DFT results

amorphous 1:1:2 indium-gallium-zinc oxide, O atom (bonded to 2 In and 2 Zn; 3.21 Å from the defect) at interstitial H (charge +1; as a hydroxyl; nearest metals Ga at 2.5 Å, Zn at 2.6 Å, Ga at 2.7 Å, In at 2.7 Å and In at 2.8 Å) / HSE06 on r2SCAN geometries (remark: such values missed their lab check; a learned potential made the glass; includes a lasting rearrangement of the glass) / quadrupole coupling C_Q of ¹⁷O: 1.29 MHz
amorphous 3:2:1 indium-gallium-zinc oxide, O atom (bonded to 3 In and 1 Zn at 2.11 to 2.25 Å), defect-free, quenched sample 7 / r²SCAN (remark: such values missed their lab check; a learned potential made the glass) / quadrupole coupling C_Q of ¹⁷O: 2.89 MHz / field-gradient asymmetry η: 0.89
amorphous Ga2O3, O atom (bonded to 3 Ga; 2.74 Å from the defect) at an O vacancy holding one H (charge +1; as H on metal; the missing O was bonded to 3 Ga; nearest metals Ga at 1.9 Å, Ga at 1.9 Å, Ga at 2.2 Å, Ga at 3.2 Å and Ga at 3.4 Å) / r²SCAN (remark: such values missed their lab check; a learned potential made the glass) / quadrupole coupling C_Q of ¹⁷O: 5.12 MHz / field-gradient asymmetry η: 0.62
amorphous 1:2:1 indium-gallium-zinc oxide, O atom (bonded to 2 In and 2 Ga; 2.78 Å from the defect) at interstitial H (charge +1; as a hydroxyl; nearest metals Ga at 2.3 Å, Ga at 2.6 Å, In at 2.7 Å, Ga at 2.8 Å and In at 3.0 Å) / r²SCAN (remark: such values missed their lab check; a learned potential made the glass) / quadrupole coupling C_Q of ¹⁷O: -2.14 MHz / field-gradient asymmetry η: 0.84
amorphous 1:4:1 indium-gallium-zinc oxide, O atom (bonded to 1 In and 2 Ga at 1.82 to 2.15 Å), defect-free, quenched sample 3 / HSE06 on r2SCAN geometries (remark: such values missed their lab check; a learned potential made the glass) / quadrupole coupling C_Q of ¹⁷O: 4.88 MHz
Ga-Zn-O in the amorphous phase (Ga:Zn at. ratio 5:1), O atom (of a hydroxyl; neighbours Ga at 1.90 Å (which has 4 O), Zn at 1.97 Å (4 O); H at 1.032 Å; 1.03 Å from the defect) at interstitial H (charge +1; as a hydroxyl; nearest metals Ga at 2.3 Å, Zn at 2.3 Å, Ga at 2.7 Å, Ga at 3.0 Å and Ga at 3.6 Å) / LAK on r2SCAN geometries (remark: such values missed their lab check; a learned potential made the glass) / quadrupole coupling C_Q of ¹⁷O: 5.67 MHz / field-gradient asymmetry η: 0.10
In-Zn-O in the amorphous phase (In:Zn at. ratio 1:3), O atom (bonded to 2 In and 1 Zn; 3.59 Å from the defect) at an O vacancy holding one H (charge -1; as H on metal; the missing O was bonded to 3 In and 1 Zn; nearest metals In at 1.6 Å, In at 2.0 Å, Zn at 2.3 Å, In at 2.7 Å and In at 3.6 Å) / HSE06 on r2SCAN geometries (remark: such values missed their lab check; a learned potential made the glass; it may ionize in a larger cell; metals trap two of the electrons, and in HSE06 such forms are almost never as stable as charge +1) / quadrupole coupling C_Q of ¹⁷O: 5.13 MHz
In-Zn-O in the amorphous phase (In:Zn at. ratio 1:2), O atom (bonded to 1 In and 3 Zn; 3.37 Å from the defect) at an O vacancy (charge 0; the missing O was bonded to 1 In and 3 Zn; nearest metals Zn at 1.7 Å, In at 2.4 Å, Zn at 2.4 Å, Zn at 2.7 Å and Zn at 3.0 Å) / LAK on r2SCAN geometries (remark: such values missed their lab check; a learned potential made the glass) / quadrupole coupling C_Q of ¹⁷O: -1.97 MHz
In-Zn-O in the amorphous phase (In:Zn at. ratio 2:1), O atom (bonded to 4 In at 2.16 to 2.36 Å), defect-free, quenched sample 6 / HSE06 on r2SCAN geometries (remark: such values missed their lab check; a learned potential made the glass) / quadrupole coupling C_Q of ¹⁷O: -2.19 MHz
amorphous In-Ga-Zn oxide (In:Ga:Zn = 2:1:3), O atom (bonded to 1 Ga and 3 Zn; 3.08 Å from the defect) at interstitial H (charge +1; as a hydroxyl; nearest metals Zn at 2.3 Å, Zn at 2.5 Å, Zn at 2.5 Å, Zn at 2.6 Å and Ga at 2.8 Å) / HSE06 on r2SCAN geometries (remark: such values missed their lab check; a learned potential made the glass) / quadrupole coupling C_Q of ¹⁷O: 2.74 MHz
In-Ga-O in the amorphous phase (In:Ga at. ratio 1:5), O atom (bonded to 1 In and 2 Ga; 2.87 Å from the defect) at an O vacancy (charge 0; the missing O was bonded to 3 Ga; nearest metals Ga at 1.5 Å, Ga at 1.6 Å, Ga at 2.3 Å, In at 3.5 Å and Ga at 3.7 Å) / r²SCAN (remark: such values missed their lab check; a learned potential made the glass) / quadrupole coupling C_Q of ¹⁷O: 5.40 MHz / field-gradient asymmetry η: 0.48
amorphous 5:1:6 indium-gallium-zinc oxide, O atom (bonded to 1 In and 3 Zn; 3.98 Å from the defect) at an O vacancy holding two H (charge +2; as one H on metal and a hydroxyl; the missing O was bonded to 1 In and 2 Zn; nearest metals Zn at 1.9 Å, Zn at 2.0 Å, In at 2.2 Å, Zn at 2.7 Å and Zn at 3.1 Å) / r²SCAN (remark: such values missed their lab check; a learned potential made the glass) / quadrupole coupling C_Q of ¹⁷O: -1.54 MHz / field-gradient asymmetry η: 0.62
amorphous Ga-Zn oxide (Ga:Zn = 1:2), O atom (bonded to 2 Ga and 1 Zn; 2.98 Å from the defect) at an O vacancy with one H 4.0 Å away (charge -1; as H on metal; the missing O was bonded to 1 Ga and 2 Zn; the metals nearest to the vacant site are Zn at 1.4 Å, Zn at 1.7 Å, Ga at 2.1 Å, Ga at 3.1 Å and Zn at 3.2 Å) / LAK on r2SCAN geometries (remark: such values missed their lab check; a learned potential made the glass; metals trap two of the electrons, and in HSE06 such forms are almost never as stable as charge +1) / quadrupole coupling C_Q of ¹⁷O: 4.44 MHz
Ga-Zn-O in the amorphous phase (Ga:Zn at. ratio 1:1), O atom (bonded to 2 Ga and 1 Zn at 1.88 to 1.92 Å), defect-free, quenched sample 6 / r²SCAN (remark: such values missed their lab check; a learned potential made the glass) / quadrupole coupling C_Q of ¹⁷O: 3.66 MHz / field-gradient asymmetry η: 0.43
amorphous In-Ga-Zn oxide (In:Ga:Zn = 1:3:2), O atom (bonded to 1 In and 2 Zn; 2.73 Å from the defect) at an O vacancy holding one H (charge -1; as H on metal; the missing O was bonded to 2 In, 1 Ga and 1 Zn; nearest metals Ga at 2.1 Å, In at 2.2 Å, Zn at 2.2 Å, In at 2.4 Å and Zn at 3.2 Å) / HSE06 on r2SCAN geometries (remark: such values missed their lab check; a learned potential made the glass; it may ionize in a larger cell; metals trap two of the electrons, and in HSE06 such forms are almost never as stable as charge +1) / quadrupole coupling C_Q of ¹⁷O: 6.14 MHz
In-Zn-O in the amorphous phase (In:Zn at. ratio 1:5), O atom (bonded to 2 In and 2 Zn at 1.90 to 2.24 Å), defect-free, quenched sample 5 / r²SCAN (remark: such values missed their lab check; a learned potential made the glass) / quadrupole coupling C_Q of ¹⁷O: 2.66 MHz / field-gradient asymmetry η: 0.66